{"compound": "Na₄Pd₂O", "space_group": "I4/mmm", "method": "r2SCAN", "300 K resistivity of 8-nm-wide square nanowires from r2SCAN, corrected for spin-orbit interaction where applicable [uOhm cm]": 18.6, "Drude transport lifetime τ_tr at T = 300 K [fs]": 23.7, "ρ_ph(77 K) from Ziman's formula (r2SCAN, with any SOC correction) [uOhm cm]": 1.86, "plasma energy ħω_p (r2SCAN) [eV]": 4.68, "(1/ρ)(dρ/dT) of the phonon-limited resistivity at 300 K in r2SCAN with any SOC correction [% per K]": 0.351, "resistivity anisotropy ρ_max/ρ_min (r2SCAN, with any spin-orbit correction)": 55.90}
{"compound": "CoGe", "space_group": "P6̄2m", "system": "spin-orbit: if heavy", "method": "r2SCAN", "300 K resistivity of 8-nm-wide square nanowires from r2SCAN, corrected for spin-orbit interaction where applicable [uOhm cm]": 4.1}
{"compound": "Cr₃Tc₂C₄", "space_group": "R3m", "method": "r2SCAN", "300 K resistivity of 8-nm-wide square nanowires from r2SCAN, corrected for spin-orbit interaction where applicable [uOhm cm]": 22.0, "Drude momentum relaxation time of electrons at 300 K in r2SCAN, with any spin-orbit coupling correction included [fs]": 16.0, "ρ_ph(77 K) from Ziman's formula (r2SCAN, with any SOC correction) [uOhm cm]": 0.87, "ħω_p (r2SCAN, incl. any SOC correction) [eV]": 3.88, "phonon-limited temperature coefficient of resistivity α (300 K) [% per K]": 0.496, "resistivity anisotropy ρ_max/ρ_min (r2SCAN, with any spin-orbit correction)": 4.80}
{"compound": "MgZr2N3", "space_group": "P-3m1", "system": "spin-orbit: if heavy", "method": "r2SCAN", "300 K resistivity of 8-nm-wide square nanowires from r2SCAN, corrected for spin-orbit interaction where applicable [uOhm cm]": 62.2}
{"compound": "AlTi4N3", "space_group": "P63/mmc", "system": "spin-orbit: if heavy", "method": "r2SCAN", "300 K resistivity of 8-nm-wide square nanowires from r2SCAN, corrected for spin-orbit interaction where applicable [uOhm cm]": 98.8}
{"compound": "Ba5Nb2O9", "space_group": "I4/mmm", "system": "spin-orbit: if heavy", "method": "r2SCAN", "300 K resistivity of 8-nm-wide square nanowires from r2SCAN, corrected for spin-orbit interaction where applicable [uOhm cm]": 30.9}
{"compound": "Y₄Al₂O", "space_group": "I4/mmm", "method": "r2SCAN", "300 K resistivity of 8-nm-wide square nanowires from r2SCAN, corrected for spin-orbit interaction where applicable [uOhm cm]": 146.3, "Drude transport lifetime τ_tr at T = 300 K [fs]": 17.0, "ρ_ph(77 K) from Ziman's formula (r2SCAN, with any SOC correction) [uOhm cm]": 20.05, "plasma energy ħω_p (r2SCAN) [eV]": 1.60, "(1/ρ)(dρ/dT) of the phonon-limited resistivity at 300 K in r2SCAN with any SOC correction [% per K]": 0.358, "resistivity anisotropy ρ_max/ρ_min (r2SCAN, with any spin-orbit correction)": 1.54}
{"compound": "Mo₇N₆", "space_group": "R3̄m", "system": "spin-orbit: if heavy", "method": "r2SCAN", "300 K resistivity of 8-nm-wide square nanowires from r2SCAN, corrected for spin-orbit interaction where applicable [uOhm cm]": 33.7}